First-principles data

With r2SCAN meta-GGA, we obtain for Hf incorporated on the Ge sublattice next to Si incorporated on the Ge sublattice (Hf_Ge–Si_Ge) in alpha-quartz germanium(IV) oxide [P3_121] (charge 0, C1 symmetry, local vibrational mode: the 2nd highest of 9, mainly a stretch of O-Si) (remark: its lab check passed, but had no case like this; may lie within the host's longitudinal optical band) a ²⁸Si→³⁰Si isotope shift of the harmonic frequency for the defect's Si atom of -4.4 cm⁻¹.
Calculations on the band of the umbrella of CH3 bonded to Si (2 modes per cell) at the reacting site after the step O-H* + SiMe3(NEt2) → O-SiMe2(NEt2)* + CH4 on amorphous SiO2 with a surface OH density of 4.1 nm⁻² (1.5 nm² surface cell) with DFT (PBEsol) (remark: such values missed their lab check in r2SCAN+rVV10; one small patch, and a learned potential made the glass; the product may have lower forms) yield an intensity-weighted band centre (harmonic) of 1221 cm⁻¹.
With RPBE on rescaled r2SCAN geometries, we obtain for Cl trapped at a vacancy of C in NbC [Fm-3m] (Cl next to 6 Nb and 12 C) (remark: not checked against measurements; the small cell strains the interstitial, raising its energy) a binding energy of interstitial chlorine to the vacancy excluding ZPE (positive for attraction) of 4.50 eV and a Cl–vacancy binding energy (relative to interstitial Cl, positive for attraction, with r2SCAN ZPE correction) of 4.50 eV.
Calculations on the band of the Ru-C stretch of CH bonded to two C and Ru (mixed with the skeletal bend at CH bonded to two C and Ru; the higher in wavenumber of 2 such; one mode per cell) at the reacting site after the step RuCp2 → Ru(C5H5)* + C5H5* on adsorbate-free Ru(0001) (1.0 nm² surface cell) with rev-vdW-DF2 (remark: the product may have lower forms) yield an average interatomic distance in the bonds that stretch of 2.179 Å.
With harmonic transition-state theory on r2SCAN+rVV10//rev-vdW-DF2, we obtain for the reaction Hf(cyclo[CCHCHCHCH])CpCl2* → HfCpCl2* + cyclo[CCHCHCHCH]* on Si-terminated HfSi(210) (axes b < c < a) (remark: the same calculation in rev-vdW-DF2 missed its lab check on barriers; an adsorbate's ring lies on the surface, and has nearly left its metal; no saddle was found on the path) a log10(k_f/s⁻¹) at 200 °C of 7.0, a log10(k_f/s⁻¹) at 300 °C of 8.2 and a log10(k_f/s⁻¹) at 400 °C of 9.1.
With r2SCAN meta-GGA, we obtain for a Si vacancy with added 4 H near the interface of pseudomorphic Si0.75Ge0.25 on Si(001) (Si side of interface 1, d = 3.4 Å) (remark: one site in one model; a nearby site is lower; a lower state of another sort isn't counted; not checked against measurements) a binding energy (positive if bound) relative to 4 separate atoms of interstitial H 6.8 Å into the Si (Fermi level at the VBM of Si0.75Ge0.25) of 8.20 eV.
With binary-encounter-Bethe (BEB) theory on Hartree-Fock orbitals with an ωB97M-V threshold, we obtain for gaseous BMe2(StBu) (name: (tert-butanethiolato)dimethylborane) (remark: this method missed its lab check) a peak electron-impact TICS of 21.7 Å².
Calculations on an O atom (bonded to 1 In and 2 Ga at 1.83 to 2.13 Å) in amorphous indium gallium zinc oxide with an atomic ratio of In:Ga:Zn = 3:2:1 (defect-free, melt-quenched sample 6) with r2SCAN meta-GGA (remark: such values missed their lab check; a learned potential made the glass) yield a NQCC C_Q for ¹⁷O of 5.71 MHz and an EFG asymmetry parameter η of 0.07.